Calculated properties

With DFT-PBEsol, we obtain for FePd [P-6m2] (remark: without LO-TO splitting) a highest optical phonon frequency at Γ of 244 1/cm.